Within r2SCAN+rVV10, melt-quenched amorphous As<sub>0.08</sub>Se<sub>0.87</sub>S<sub>0.05</sub> (remark: a learned potential made the glass; its conductivities tend to be high) is found to have a κ<sub>min</sub> (Cahill-Pohl, 300 K) of 0.23 W/m-K, a high-temperature minimum thermal conductivity (Cahill model) of 0.23 W/m-K, a longitudinal speed of sound of 1.96 km s⁻¹ and a shear sound velocity of 1.03 km s⁻¹. Within r2SCAN+rVV10, amorphous Al72Sr28 oxide (remark: a learned potential made the glass) is found to have a high-frequency dielectric constant of 2.82 and an ε<sub>static</sub> of 9.86. Within r2SCAN, amorphous Fe79P16Si5 (remark: a learned potential made the glass) is found to have a harmonic c<sub>V</sub> at 100 K of 0.250 J g⁻¹ K⁻¹, a harmonic c<sub>V</sub> at 150 K of 0.346 J g⁻¹ K⁻¹, a harmonic c<sub>V</sub> at 200 K of 0.398 J g⁻¹ K⁻¹, a harmonic c<sub>V</sub> at 250 K of 0.428 J g⁻¹ K⁻¹, a harmonic c<sub>V</sub> at room temperature of 0.446 J g⁻¹ K⁻¹ and a harmonic c<sub>V</sub> at 400 K of 0.466 J g⁻¹ K⁻¹. Within r2SCAN+rVV10, melt-quenched amorphous Ge<sub>0.16</sub>Sb<sub>0.2</sub>Se<sub>0.64</sub> (remark: a learned potential made the glass) is found to have a harmonic c<sub>V</sub> at 500 K of 0.283 J g⁻¹ K⁻¹ and a harmonic c<sub>V</sub> at 600 K of 0.285 J g⁻¹ K⁻¹. melt-quenched amorphous La<sub>0.5</sub>Hf<sub>0.28</sub>Nb<sub>0.22</sub>O<sub>1.86</sub> was studied in r2SCAN+rVV10 (remark: a learned potential made the glass), where its κ<sub>min</sub> (Cahill-Pohl, 300 K) equals 0.77 W/m-K, its high-temperature minimum thermal conductivity (Cahill model) equals 0.83 W/m-K, its longitudinal speed of sound equals 4.48 km s⁻¹ and its shear sound velocity equals 2.25 km s⁻¹. melt-quenched amorphous Si<sub>0.41</sub>Al<sub>0.31</sub>Y<sub>0.28</sub>O<sub>1.71</sub> was studied in r2SCAN (remark: a learned potential made the glass), where its ΔE<sub>f</sub> equals -3.228 eV per atom. Within r2SCAN, amorphous Ti60Ta20Zr20 (remark: a learned potential made the glass; some cells are partly ordered; this method failed its lab check) is found to have a total thermal conductivity k (100 K) of 2.00 W/m-K, a total thermal conductivity k (150 K) of 2.84 W/m-K, a total thermal conductivity k (200 K) of 3.63 W/m-K, a total thermal conductivity k (250 K) of 4.41 W/m-K, a total thermal conductivity k (400 K) of 6.73 W/m-K and a total thermal conductivity k (500 K) of 8.28 W/m-K. Within r2SCAN+rVV10, melt-quenched amorphous Ge<sub>0.08</sub>Sb<sub>0.56</sub>S<sub>0.36</sub> (remark: a learned potential made the glass; this method failed its lab check; its conductivities tend to be low) is found to have a harmonic (Allen-Feldman) thermal conductivity at 600 K of 0.166 W/m-K. Within r2SCAN+rVV10, melt-quenched amorphous Si<sub>0.65</sub>Na<sub>0.22</sub>Ba<sub>0.13</sub>O<sub>1.54</sub> (remark: a learned potential made the glass; this method failed its lab check; its conductivities tend to be low) is found to have an Allen–Feldman (AF) thermal conductivity at room temperature of 0.640 W/m-K and a thermal diffusivity κ/(ρc) at room temperature of 0.355 mm²/s. Within r2SCAN, a F interstitial defect (F<sub>i</sub>) in melt-quenched amorphous silicon-nitrogen (42.9 at.% Si and 57.1 at.% N) (mean over sites, Fermi level at the valence band's top, against F2 molecules) (remark: the same calculation in HSE06 failed its lab check in oxides; a learned potential made the glass) is found to have a formation energy in charge state 0 of -1.63 eV and a formation energy in charge state -1 of -1.53 eV. Within r2SCAN+rVV10, melt-quenched amorphous Ge<sub>0.4</sub>Te<sub>0.43</sub>S<sub>0.17</sub> (remark: a learned potential made the glass; this method failed its lab check; its conductivities tend to be low) is found to have a harmonic (Allen-Feldman) thermal conductivity at 600 K of 0.150 W/m-K. melt-quenched amorphous Hf<sub>0.47</sub>Si<sub>0.31</sub>Zr<sub>0.13</sub>Mg<sub>0.09</sub>O<sub>1.91</sub> was studied in r2SCAN+rVV10 (remark: a learned potential made the glass; this method failed its lab check; its conductivities tend to be low), where its Allen–Feldman (AF) thermal conductivity at room temperature equals 0.757 W/m-K and its thermal diffusivity κ/(ρc) at room temperature equals 0.322 mm²/s. Substitutional Si on the O site (Si<sub>O</sub>) in melt-quenched amorphous Al–Hf–O (25 at.% Al, 12.5 at.% Hf and 62.5 at.% O) (mean over sites) was studied in HSE06 (remark: this method failed its lab check; a learned potential made the glass), where its (2−/2+) charge transition level above the VBM equals 4.22 eV and its (2−/2+) charge transition level below the CBM equals 1.52 eV. melt-quenched amorphous Zn<sub>0.38</sub>In<sub>0.33</sub>Sn<sub>0.29</sub>O<sub>x</sub> was studied in r2SCAN (remark: a learned potential made the glass), where its static k value equals 15.558. Within r2SCAN with HSE06's shift, melt-quenched amorphous La<sub>0.44</sub>W<sub>0.3</sub>Nb<sub>0.26</sub>O<sub>2.21</sub> (remark: a learned potential made the glass) is found to have a computed optical band gap E<sub>g</sub> from the Tauc plot of 4.584 eV and a refractive index at 633 nm of 2.009. Within r2SCAN with HSE06's shift, amorphous Si31In11Te58 (remark: a learned potential made the glass) is found to have a refractive index at 1550 nm of 3.103. melt-quenched amorphous Al<sub>0.63</sub>Hf<sub>0.22</sub>Ti<sub>0.1</sub>La<sub>0.05</sub>O<sub>1.66</sub> was studied in r2SCAN with HSE06's shift (remark: a learned potential made the glass), where its computed optical band gap E<sub>g</sub> from the Tauc plot equals 4.307 eV and its refractive index at 633 nm equals 1.876. Within a learned potential, amorphous As25Se65.2Te9.8 is found to have a mass density of 4.414 g/cm3, an atom density of 32.146 atoms/nm³ and a mean coordination number ⟨r⟩ of 2.264. a-Ni<sub>0.53</sub>Fe<sub>0.17</sub>Co<sub>0.16</sub>B<sub>0.14</sub> was studied in r2SCAN (remark: a learned potential made the glass; some cells are partly ordered), where its harmonic c<sub>V</sub> at 100 K equals 0.237 J g⁻¹ K⁻¹, its harmonic c<sub>V</sub> at 150 K equals 0.326 J g⁻¹ K⁻¹, its harmonic c<sub>V</sub> at 200 K equals 0.376 J g⁻¹ K⁻¹, its harmonic c<sub>V</sub> at 250 K equals 0.407 J g⁻¹ K⁻¹, its harmonic c<sub>V</sub> at room temperature equals 0.427 J g⁻¹ K⁻¹ and its harmonic c<sub>V</sub> at 400 K equals 0.449 J g⁻¹ K⁻¹. Within HSE06, substitutional S on the O site (S<sub>O</sub>) in melt-quenched amorphous Si–O (33.3 at.% Si and 66.7 at.% O) (mean over sites) (remark: this method missed its lab check; a learned potential made the glass; HSE06 spreads holes too much in silica; only 1 of 6 sites gave a value) is found to have an ε<sub>vert</sub>(+1→+2) − E<sub>VBM</sub> of -0.45 eV and an E<sub>c</sub> − E<sub>vert</sub>(+1→+2) of 7.89 eV. melt-quenched amorphous Ge<sub>0.39</sub>P<sub>0.05</sub>Te<sub>0.56</sub> was studied in r2SCAN+rVV10 (remark: a learned potential made the glass), where its harmonic c<sub>V</sub> at 100 K equals 0.189 J g⁻¹ K⁻¹, its harmonic c<sub>V</sub> at 150 K equals 0.215 J g⁻¹ K⁻¹, its harmonic c<sub>V</sub> at 200 K equals 0.227 J g⁻¹ K⁻¹, its harmonic c<sub>V</sub> at 250 K equals 0.234 J g⁻¹ K⁻¹, its harmonic c<sub>V</sub> at room temperature equals 0.237 J g⁻¹ K⁻¹ and its harmonic c<sub>V</sub> at 400 K equals 0.241 J g⁻¹ K⁻¹. amorphous Si27As20Te53 was studied in r2SCAN+rVV10 (remark: a learned potential made the glass; this method failed its lab check; its conductivities tend to be low), where its Allen–Feldman (AF) thermal conductivity at room temperature equals 0.117 W/m-K and its thermal diffusivity κ/(ρc) at room temperature equals 0.101 mm²/s. Substitutional Si on the Al site (Si<sub>Al</sub>) in melt-quenched amorphous La–Al–O (20 at.% La, 20 at.% Al and 60 at.% O) (mean over sites, Fermi level at the valence band's top, against Si and fcc Al) was studied in r2SCAN (remark: the same calculation in HSE06 failed its lab check; a learned potential made the glass), where its formation energy in charge state +1 equals -1.96 eV, its formation energy in charge state 0 equals 2.00 eV and its formation energy in charge state -1 equals 5.55 eV. Within a learned potential, melt-quenched amorphous aluminum silicon oxynitride (Si/(Al+Si) = 0.46, N/(N+O) = 0.05) is found to have a mass density of 2.589 g/cm3, an atom density of 77.126 atoms/nm³ and a mean cation co-ordination number of 4.168.